Calculated properties

Crystal; Space group; Theory; Remark; Magnetic moment [μB per atom]
Pt3Si; C2/m; r²SCAN; -; 0.0
Ti8Nb; I4/mmm; r²SCAN; -; 0.0
AlIr2O6; P321; r²SCAN; the magnetic order is undecided; 0.0
NbO; Pm-3m; r²SCAN; -; 0.0
KScTe2; R-3m; r²SCAN; -; 0.0
HgGaSbTe; R3m; r2SCAN+rVV10; -; 0.0
Rb2TeSe2; Cmc21; r2SCAN+rVV10; -; 0.0
Cu(IO3)2; P21/m; r2SCAN+U+rVV10; the magnetic order is undecided; 0.1
Sr2Ir3O8; R-3m; r²SCAN; the magnetic order is undecided; 0.1
CoGa2; I4/mcm; r2SCAN+rVV10; the magnetic order is undecided; 0.4
orthorhombic Ca2Si; Pnma; r²SCAN; -; 0.0
MnFe; Pmma; r²SCAN; -; 0.0
B2 TiBe; -; r²SCAN; -; 0.0
ZnZrN2; R-3m; r²SCAN; -; 0.0
CuNb2CS2; P3m1; r²SCAN; -; 0.0
Ba5La3Se8; R-3m; r²SCAN; -; 0.0
AgMnF6; P-1; r²SCAN; the magnetic order is undecided; 0.2
Cs2Te2; P63/mmc; r2SCAN+rVV10; -; 0.0
P2O3F4; Cmcm; HSE06+D3; -; 0.0
Zr2B; R-3m; r²SCAN; the magnetic order is undecided; 0.0
La6Ir2O; P21/c; r²SCAN; -; 0.0
BaCaCoN2; P4/nmm; r²SCAN; -; 0.0
BaCaPb; Pnma; rev-vdW-DF2; -; 0.0
NaYZn2F8; I422; r²SCAN; -; 0.0